r2SCAN+rVV10 predicts that Cs2Be2S3 (C2/c) has a conduction-band effective mass of 1.20 m_0. DFT (r2SCAN) gives Tl$_{3}$NbBr$_{2}$F$_{6}$ (#164) a conduction-band effective mass of 33.00 m_0. r2SCAN+rVV10 predicts that NaAgZrTe3 (P21/m) has a conduction-band effective mass of 0.51 m_0. r2SCAN+U gives Fr2MoOF5 (I4mm) a conduction-band effective mass of 11.00 m_0. r2SCAN+rVV10 gives the sodium promethium dysprosium telluride Na$_{2}$PmDyTe$_{4}$ (#10) a conduction-band effective mass of 0.47 m_0. DFT (r2SCAN) predicts that KAlPH (P63mc) has a conduction-band effective mass of 0.44 m_0. r2SCAN+rVV10 gives RbCdIrCl6 (P312) a conduction-band effective mass of 5.50 m_0. r2SCAN+U+rVV10 gives Rb$_{2}$VCl$_{5}$F (#107) a conduction-band effective mass of 6.20 m_0.